We ran HSE06 on a $\mathrm{Pt_{i}}$ center in rhombohedral perovskite lanthanum aluminate (μ$_{i}$ = μ$_{i}$(pure element) for every species) (remark: a lower state may be missing; a hybrid suits this metal reservoir poorly; not checked against measurements) and found that its formation energy with the Fermi level at midgap is 7.04 eV, its defect charge state q (E$_{F}$ at midgap) is 2 e, its defect formation energy ΔH$_{D}$,q (q = +2, E$_{F}$ = E$_{V}$) is 1.62 eV and its defect formation energy ΔH$_{D}$,q (q = 0, E$_{F}$ = E$_{V}$) is 8.78 eV.
We ran HSE06 on a $\mathrm{B_{Ga}}$ center in CuAu-ordered AlGaAs$_{2}$ (ordered compound, μ$_{i}$ set to the pure elements) (remark: not checked against measurements) and found that its formation energy with the Fermi level at midgap is 1.78 eV, its defect charge state q (E$_{F}$ at midgap) is 0.00 e and its defect formation energy ΔH$_{D}$,q (q = 0, E$_{F}$ = E$_{V}$) is 1.78 eV.
We ran rev-vdW-DF2 with HSE06 band edges on interstitial W in 3C-SiC (space group F-43m) (with the pure elements as reservoirs) (remark: a lower state may be missing; not checked against measurements) and found that its formation energy with the Fermi level at midgap is 9.87 eV and its defect charge state q (E$_{F}$ at midgap) is 1 e.
When a $\mathrm{Ti_{i}}$ center in Al$_{7}$ScN$_{8}$ (space group Cm) (ordered compound, μ$_{i}$ set to the pure elements) is calculated with HSE06 (remark: a lower state may be missing; a hybrid suits this metal reservoir poorly; not checked against measurements), the formation energy with the Fermi level at midgap is 3.35 eV, the defect charge state q (E$_{F}$ at midgap) is 2 e, the defect formation energy ΔH$_{D}$,q (q = +4, E$_{F}$ = E$_{V}$) is -5.59 eV, the defect formation energy ΔH$_{D}$,q (q = +3, E$_{F}$ = E$_{V}$) is -4.37 eV, the defect formation energy ΔH$_{D}$,q (q = +2, E$_{F}$ = E$_{V}$) is -2.03 eV and the defect formation energy ΔH$_{D}$,q (q = +1, E$_{F}$ = E$_{V}$) is 1.78 eV.
We ran r2SCAN with HSE06 band edges on Ta on Al's site in Al7BN8 (space group Cm) (an ordered alloy, on the 4b site with 4 N neighbours at a mean 1.90 Å, with the pure elements as reservoirs) (remark: not checked against measurements) and found that its formation energy with the Fermi level at midgap is 1.83 eV and its defect charge state q (E$_{F}$ at midgap) is 2 e.
When a $\mathrm{Ru_{i}}$ center in rutile (titanium dioxide) (μ$_{i}$ = μ$_{i}$(pure element) for every species) is calculated with r2SCAN with HSE06 band edges (remark: a lower state may be missing; not checked against measurements), the formation energy with the Fermi level at midgap is 0.36 eV and the defect charge state q (E$_{F}$ at midgap) is 3 e.
When interstitial Ta in zinc-blende BP (space group F-43m) (with the pure elements as reservoirs) is calculated with HSE06 (remark: a lower state may be missing; a hybrid suits this metal reservoir poorly; not checked against measurements), the formation energy with the Fermi level at midgap is 7.00 eV, the defect charge state q (E$_{F}$ at midgap) is 1 e, the defect formation energy ΔH$_{D}$,q (q = +2, E$_{F}$ = E$_{V}$) is 5.89 eV, the defect formation energy ΔH$_{D}$,q (q = +1, E$_{F}$ = E$_{V}$) is 6.02 eV, the defect formation energy ΔH$_{D}$,q (q = 0, E$_{F}$ = E$_{V}$) is 7.18 eV and the defect formation energy ΔH$_{D}$,q (q = -1, E$_{F}$ = E$_{V}$) is 8.73 eV.
When a $\mathrm{B_{N}}$ center in Al$_{3}$YN$_{4}$ (space group Cm) (ordered alloy, 2a site coordinated by 2 Al and 2 Y at an average distance of 1.99 Å, chemical potentials set to those of the pure elements) is calculated with r2SCAN with HSE06 band edges (remark: not checked against measurements), the formation energy with the Fermi level at midgap is 3.36 eV and the defect charge state q (E$_{F}$ at midgap) is 2 e.
We ran rev-vdW-DF2 with HSE06 band edges on a $\mathrm{O_{P}}$ center in gallium phosphide (GaP) (μ$_{i}$ = μ$_{i}$(pure element) for every species) (remark: not checked against measurements) and found that its formation energy with the Fermi level at midgap is -0.63 eV and its defect charge state q (E$_{F}$ at midgap) is 0.00 e.
When a $\mathrm{Pt_{i}}$ center in diamond (carbon) (μ$_{i}$ = μ$_{i}$(pure element) for every species) is calculated with rev-vdW-DF2 with HSE06 band edges (remark: a lower state may be missing; not converged with the cell's size; not checked against measurements), the formation energy with the Fermi level at midgap is 22.94 eV and the defect charge state q (E$_{F}$ at midgap) is 0.00 e.
When a $\mathrm{Al_{i}}$ center in zinc-blende cadmium sulfide (μ$_{i}$ = μ$_{i}$(pure element) for every species) is calculated with r2SCAN with HSE06 band edges (remark: a lower state may be missing; an unsure finite-size correction; not checked against measurements), the formation energy with the Fermi level at midgap is -0.39 eV and the defect charge state q (E$_{F}$ at midgap) is 3 e.
When O on N's site in β-Si3N4 (space group P63/m) (on the 2c site with 3 Si neighbours at a mean 1.73 Å, with the pure elements as reservoirs) is calculated with r2SCAN with HSE06 band edges (remark: not checked against measurements), the formation energy with the Fermi level at midgap is -1.00 eV and the defect charge state q (E$_{F}$ at midgap) is 1 e.
When a $\mathrm{Cr_{In}}$ center in indium antimonide (InSb) (μ$_{i}$ = μ$_{i}$(pure element) for every species) is calculated with HSE06 (remark: an unsure finite-size correction; a hybrid suits this metal reservoir poorly; not checked against measurements), the formation energy with the Fermi level at midgap is 1.37 eV, the defect charge state q (E$_{F}$ at midgap) is 0.00 e, the defect formation energy ΔH$_{D}$,q (q = 0, E$_{F}$ = E$_{V}$) is 1.37 eV and the defect formation energy ΔH$_{D}$,q (q = -1, E$_{F}$ = E$_{V}$) is 1.60 eV.
We ran rev-vdW-DF2 with HSE06 band edges on Zr on Ge's site in zinc-blende GeSi (space group F-43m) (with the pure elements as reservoirs) (remark: not checked against measurements) and found that its formation energy with the Fermi level at midgap is 2.07 eV and its defect charge state q (E$_{F}$ at midgap) is 0.00 e.
We ran r2SCAN+rVV10 with HSE06 band edges on C on S's site in 2H-WS2 (space group P63/mmc) (with the pure elements as reservoirs) (remark: not checked against measurements) and found that its formation energy with the Fermi level at midgap is 3.65 eV and its defect charge state q (E$_{F}$ at midgap) is -1 e.
When Mn on Y's site in cubic Y2O3 (space group Ia-3) (on the 8a site with 6 O neighbours at a mean 2.28 Å, with the pure elements as reservoirs) is calculated with r2SCAN with HSE06 band edges (remark: not checked against measurements), the formation energy with the Fermi level at midgap is 5.38 eV and the defect charge state q (E$_{F}$ at midgap) is 0.00 e.
When a $\mathrm{In_{Al}}$ center in Al$_{7}$GaN$_{8}$ (space group Cm) (ordered alloy, Wyckoff position 2a, coordinated by 4 N at an average distance of 1.90 Å, chemical potentials referenced to the elemental phases) is calculated with r2SCAN with HSE06 band edges (remark: not checked against measurements), the formation energy with the Fermi level at midgap is 3.64 eV and the defect charge state q (E$_{F}$ at midgap) is 0.00 e.
When a $\mathrm{Fe_{i}}$ center in zinc-blende boron arsenide (μ$_{i}$ = μ$_{i}$(pure element) for every species) is calculated with rev-vdW-DF2 with HSE06 band edges (remark: a lower state may be missing; not checked against measurements), the formation energy with the Fermi level at midgap is 3.11 eV and the defect charge state q (E$_{F}$ at midgap) is 0.00 e.
When a $\mathrm{As_{i}}$ center in dysprosium oxide (Dy$_{2}$O$_{3}$) (space group Ia$\bar{3}$) (μ$_{i}$ = μ$_{i}$(pure element) for every species) is calculated with HSE06 (remark: a lower state may be missing; the guest's 4f shell is frozen; not checked against measurements), the formation energy with the Fermi level at midgap is 4.28 eV, the defect charge state q (E$_{F}$ at midgap) is 3 e, the defect formation energy ΔH$_{D}$,q (q = +3, E$_{F}$ = E$_{V}$) is -3.93 eV, the defect formation energy ΔH$_{D}$,q (q = +1, E$_{F}$ = E$_{V}$) is 1.79 eV, the defect formation energy ΔH$_{D}$,q (q = -1, E$_{F}$ = E$_{V}$) is 8.88 eV and the defect formation energy ΔH$_{D}$,q (q = -3, E$_{F}$ = E$_{V}$) is 16.91 eV.
We ran r2SCAN with HSE06 band edges on B on O's site in ZnInGaO4 (space group R3m) (on the 3a site with 3 Ga neighbours at a mean 1.91 Å, with the pure elements as reservoirs) (remark: a lower state may be missing; not checked against measurements) and found that its formation energy with the Fermi level at midgap is 1.94 eV and its defect charge state q (E$_{F}$ at midgap) is 3 e.
When a $\mathrm{Ge_{Te}}$ center in 2H-molybdenum ditelluride (μ$_{i}$ = μ$_{i}$(pure element) for every species) is calculated with HSE06 (remark: not checked against measurements), the formation energy with the Fermi level at midgap is 1.56 eV, the defect charge state q (E$_{F}$ at midgap) is 0.00 e and the defect formation energy ΔH$_{D}$,q (q = 0, E$_{F}$ = E$_{V}$) is 1.56 eV.
When Zr on Hf's site in HfSiO4 (space group I41/amd) (with the pure elements as reservoirs) is calculated with r2SCAN with HSE06 band edges (remark: not checked against measurements), the formation energy with the Fermi level at midgap is 0.17 eV and the defect charge state q (E$_{F}$ at midgap) is 0.00 e.
When a $\mathrm{Cl_{N}}$ center in silicon carbodiimide nitride (Si$_{2}$CN$_{4}$) (space group Aea2) (substitution at the 8b Wyckoff site, 1-fold coordinated by carbon, mean distance 1.21 Å, chemical potentials set to those of the pure elements) is calculated with HSE06 (remark: not checked against measurements), the formation energy with the Fermi level at midgap is 1.29 eV, the defect charge state q (E$_{F}$ at midgap) is 0.00 e, the defect formation energy ΔH$_{D}$,q (q = +2, E$_{F}$ = E$_{V}$) is 0.37 eV and the defect formation energy ΔH$_{D}$,q (q = 0, E$_{F}$ = E$_{V}$) is 1.29 eV.
When a $\mathrm{Te_{Sb}}$ center in gallium antimonide (GaSb) (μ$_{i}$ = μ$_{i}$(pure element) for every species) is calculated with r2SCAN+rVV10 with HSE06 band edges (remark: an unsure finite-size correction; not checked against measurements), the formation energy with the Fermi level at midgap is 0.08 eV and the defect charge state q (E$_{F}$ at midgap) is 1 e.
When a $\mathrm{Sb_{Zr}}$ center in HZO (HfZrO$_{4}$) (space group Cmmm) (μ$_{i}$ = μ$_{i}$(pure element) for every species) is calculated with HSE06 (remark: a hybrid suits this metal reservoir poorly; not checked against measurements), the formation energy with the Fermi level at midgap is 6.57 eV, the defect charge state q (E$_{F}$ at midgap) is 1 e, the defect formation energy ΔH$_{D}$,q (q = +1, E$_{F}$ = E$_{V}$) is 3.91 eV and the defect formation energy ΔH$_{D}$,q (q = -1, E$_{F}$ = E$_{V}$) is 10.95 eV.
We ran r2SCAN with HSE06 band edges on Cr on Al's site in zinc-blende AlP (space group F-43m) (with the pure elements as reservoirs) (remark: not checked against measurements) and found that its formation energy with the Fermi level at midgap is 1.96 eV and its defect charge state q (E$_{F}$ at midgap) is 0.00 e.
We ran rev-vdW-DF2 with HSE06 band edges on a $\mathrm{Mo_{i}}$ center in FeSi-type ruthenium monosilicide (space group P2$_{1}$3) (μ$_{i}$ = μ$_{i}$(pure element) for every species) (remark: an unsure finite-size correction; a lower state may be missing; not checked against measurements) and found that its formation energy with the Fermi level at midgap is 6.75 eV and its defect charge state q (E$_{F}$ at midgap) is 2 e.
When In on Ge's site in cristobalite-like GeSe2 (space group I-42d) (with the pure elements as reservoirs) is calculated with rev-vdW-DF2 with HSE06 band edges (remark: not checked against measurements), the formation energy with the Fermi level at midgap is -0.21 eV and the defect charge state q (E$_{F}$ at midgap) is -1 e.
We ran r2SCAN with HSE06 band edges on a $\mathrm{Cu_{i}}$ center in normal spinel magnesium aluminate (μ$_{i}$ = μ$_{i}$(pure element) for every species) (remark: a lower state may be missing; not checked against measurements) and found that its formation energy with the Fermi level at midgap is 4.72 eV and its defect charge state q (E$_{F}$ at midgap) is 1 e.
When a $\mathrm{Ta_{i}}$ center in 3R-indium monoselenide (μ$_{i}$ = μ$_{i}$(pure element) for every species) is calculated with HSE06 (remark: a lower state may be missing; a hybrid suits this metal reservoir poorly; not checked against measurements), the formation energy with the Fermi level at midgap is 2.79 eV, the defect charge state q (E$_{F}$ at midgap) is 2 e, the defect formation energy ΔH$_{D}$,q (q = +3, E$_{F}$ = E$_{V}$) is 1.41 eV, the defect formation energy ΔH$_{D}$,q (q = +2, E$_{F}$ = E$_{V}$) is 1.64 eV and the defect formation energy ΔH$_{D}$,q (q = -1, E$_{F}$ = E$_{V}$) is 4.64 eV.
When a $\mathrm{N_{i}}$ center in 2H-molybdenum diselenide (μ$_{i}$ = μ$_{i}$(pure element) for every species) is calculated with rev-vdW-DF2 with HSE06 band edges (remark: a lower state may be missing; not checked against measurements), the formation energy with the Fermi level at midgap is 2.24 eV and the defect charge state q (E$_{F}$ at midgap) is -1 e.
We ran r2SCAN with HSE06 band edges on Nb on Ge's site in diamond-cubic Ge (space group Fd-3m) (with the pure elements as reservoirs) (remark: an unsure finite-size correction; not checked against measurements) and found that its formation energy with the Fermi level at midgap is 3.08 eV and its defect charge state q (E$_{F}$ at midgap) is 0.00 e.